Computed values

- VIrRh (P6₃/mmc): DFT-r2SCAN (remark: without LO-TO splitting) highest phonon wavenumber at q = 0 (without LO–TO splitting) 280 cm⁻¹
- CsK2Ag2H5 (C2/m): DFT-PBEsol (remark: without LO-TO splitting) highest phonon wavenumber at q = 0 (without LO–TO splitting) 865 cm⁻¹
- gamma-Nb₄N₃ (I4/mmm): DFT-PBEsol (remark: without LO-TO splitting) highest phonon wavenumber at q = 0 (without LO–TO splitting) 619 cm⁻¹
- TeO3 (P6322): DFT-r2SCAN (remark: without LO-TO splitting) highest phonon wavenumber at q = 0 (without LO–TO splitting) 814 cm⁻¹
- NaLi₂MoF₆ (R3̄), +3% uniaxial strain along [0001]: DFT-r2SCAN (remark: without LO-TO splitting) highest phonon wavenumber at q = 0 (without LO–TO splitting) 527 cm⁻¹
- LiZn₂GaS₄ (I4̄2m), at 10 GPa: DFT-r2SCAN (remark: without LO-TO splitting) highest phonon wavenumber at q = 0 (without LO–TO splitting) 519 cm⁻¹
- Ba₂OsBiO₆ (R3̄), at 1.5 GPa: DFT-HSE06 (remark: not the ground state; without LO-TO splitting) highest phonon wavenumber at q = 0 (without LO–TO splitting) 766 cm⁻¹
- MgZnRh2N2 (P4/mmm): DFT-PBEsol (remark: without LO-TO splitting) highest phonon wavenumber at q = 0 (without LO–TO splitting) 748 cm⁻¹
- TaRu3RhAl3 (Amm2): MACE-MPA-0 (machine-learned potential) (remark: without LO-TO splitting) highest phonon wavenumber at q = 0 (without LO–TO splitting) 311 cm⁻¹
- CsRb2Ir3S6 (Cm), -2% biaxial strain in the (001) plane: DFT-HSE06 (remark: without LO-TO splitting) highest phonon wavenumber at q = 0 (without LO–TO splitting) 384 cm⁻¹
- Cd₄HgSSe₄ (R3m): DFT-PBEsol (remark: without LO-TO splitting) highest phonon wavenumber at q = 0 (without LO–TO splitting) 270 cm⁻¹
- Zr₃TeSe₅ (P31m): rVV10 (remark: without LO-TO splitting) highest phonon wavenumber at q = 0 (without LO–TO splitting) 230 cm⁻¹